Calculated properties

| formula | space group | case | functional | remark | result |
|---|---|---|---|---|---|
| reaction AlH3(N(CH3)3)* → AlH2(N(CH3)3)* + H* on Al-terminated θ-CuAl2(001) precovered with 2.2 Me-amd per nm² | - | 1.83 nm² cell, Me-amd: N,N'-dimethylacetamidinate | optB88-vdW//rev-vdW-DF2 | the same calculation in rev-vdW-DF2 missed its lab check on clean surfaces' barriers; the layer has a lower arrangement that the search missed; the layer rearranges into a higher form than its reference, and a lower one may exist | barrier height from the adsorbed reactant to the transition state 1.00 eV; transition-state energy referenced to the vapor-phase reactant -0.25 eV |
| monoclinic ZrO2 | P21/c | F on O's site next to N on O's site, charge -1, spin 1/2, on the O site with 4 Zr at a mean 2.21 Å and the O site with 3 Zr at a mean 2.09 Å, about C1 symmetry, nucleus: Zr with 7 O at 2.08 to 2.26 Å, 3.24 Å from the atom with the most spin | DD-PBE0 on HSE06 geometries | hardly checked against measurements for such a metal; much of the isotropic part may be the PAW potential's error; the isotropic part is numerically unsure by about 3 MHz; the orbital term is left out, and may be large; the isotropic part lacks core polarization | ⁹¹Zr Fermi contact term A_iso 33.1 MHz |
| inward diffusion of O at the Si-terminated hexagonal MoSi2(10-11) surface | - | O areal density 1.4 nm⁻², from the energetically preferred site in the top 2.15 Å to that 2.15–4.3 Å below the surface | rev-vdW-DF2 | not checked against measurements; a host atom moved far off its site; not the effective barrier, as the route passes a lower minimum that would trap the atom | energy of the saddle point relative to the starting site, without zero-point energy 1.28 eV |
| isolated Zn adatom at a close-packed step edge of Au(100) | - | - | r2SCAN+rVV10 | - | E(step foot) − E(terrace) -0.104 eV |
| GaN | - | nearest-neighbor Cd(Ga)–Mg(Ga) pair, total magnetization (μB): 1 for q = -1, 0 for q = -2 | DFT-HSE06 | the pair isn't bound at some charges; such energies were too low in their lab check | vertical emission energy for radiative capture of an electron by the defect in charge state -1 1.56 eV; Franck-Condon photoionization energy for electron release from charge -2 2.50 eV; vertical transition energy for radiative hole capture, initial charge state -2 0.71 eV; vertical photoionization energy for hole emission from charge state -1 1.65 eV |
| AlSb | F-43m | Ca on Al's site | r2SCAN+rVV10 with HSE06 band edges | this method missed its lab check on levels | E_ZPL (electron capture, initial charge 0) 1.37 eV |
| amorphous Al2O3 film with Mo(110) top and bottom electrodes and 6.2 × 10¹⁴ cm⁻² of extra oxygen | - | Al atom (bonded to 5 O at 1.81 to 1.94 Å; bonded to the added O; 2.6 Å into the amorphous Al2O3 from the electrode's outer plane) at interstitial O (1.1 Å outside the electrode's outer plane) in a stack | LAK ΔSCF on r2SCAN geometries | atoms' shifts narrowly missed their lab check; one small model of the interface; the stack has a lower, rebuilt form; the frozen core made Al's shifts 12% off in test molecules | Al 2p core-level shift relative to the same atom in the defect-free structure -0.07 eV |
| a-InGaO (In:Ga = 1:2) | - | O atom (neighbours Ga at 1.82 Å (which has 4 O), Ga at 1.84 Å (4 O), In at 2.52 Å (6 O)), quenched structure 7, no defects, broadening of 1 eV, energy axis shifted so the ZnO peak matches experiment | r2SCAN with half a core hole | not checked against measurements; a learned potential made the glass | cross section at the 1st of 2 maxima in the O K-edge NEXAFS spectrum 0.83 Mb; oxygen K-edge photoabsorption cross section at peak 2 of 2 1.35 Mb |
| one Ni dopant at a first-layer Mo lattice site of the Mo(111) slab | - | - | RPBE on rescaled rev-vdW-DF2 geometries | the same calculation in rev-vdW-DF2 missed its lab check on pure metals | energy of substituting an atom from ferromagnetic solid nickel for molybdenum, with the removed atom going to solid molybdenum -0.39 eV; seg. energy (ref. like site at depth 5.2 Å, negative favors this site) -1.38 eV |
| bare Ir(111) slab | - | C atom (in C14H17Ru; bonded to H, 2 C and Ru; one of 4 alike) of reacted Ru(EtCp)2 (split into C14H17Ru (on Ir) and H (on Ir)), areal coverage of 0.98 per square nanometer | r2SCAN ΔSCF on r2SCAN+rVV10 geometries | not checked against measurements; other products may be lower; a charge-transfer final state, so the main line may lie higher | core-level C 1s binding-energy shift (relative to C bonded to H, 2 C and Ru in gaseous Ru(EtCp)2, a mean over 8 such atoms, after adding the adsorbate-free surface's work function) 0.28 eV; final-state (screening) part of the C 1s shift (relative to C bonded to H, 2 C and Ru in gaseous Ru(EtCp)2, a mean over 8 such atoms, after adding the adsorbate-free surface's work function) -2.00 eV |
| amorphous phase of In-Ga-Zn-O with 1:2:1 cation stoichiometry | - | O atom (bonded to 1 Ga and 2 Zn; to 1 In, 1 Ga and 1 Zn without the defect; 3.05 Å from the defect) at an O vacancy (charge +2; the missing O was bonded to 1 In, 1 Ga and 1 Zn; nearest metals Ga at 1.9 Å, Zn at 2.1 Å, In at 3.0 Å, In at 3.1 Å and In at 3.4 Å) | DFT-r2SCAN | such values missed their lab check; a learned potential made the glass; the structure isn't a minimum in HSE06; includes a lasting rearrangement of the glass | C_Q(¹⁷O) 4.25 MHz; electric-field-gradient (EFG) asymmetry η 0.39 |
| gaseous W(CO)5 | - | name: pentacarbonyltungsten | binary-encounter-Bethe (BEB) theory on G0W0 levels//ωB97X-D3(BJ) | not checked against measurements | electron-impact total ionization cross section (TICS) at 10 eV 0.959 Å²; electron-impact total ionization cross section (TICS) at 12 eV 1.98 Å²; electron-impact total ionization cross section (TICS) at 15 eV 3.33 Å²; electron-impact total ionization cross section (TICS) at 20 eV 7.20 Å²; electron-impact total ionization cross section (TICS) at 30 eV 13.6 Å²; electron-impact total ionization cross section (TICS) at 50 eV 19.3 Å² |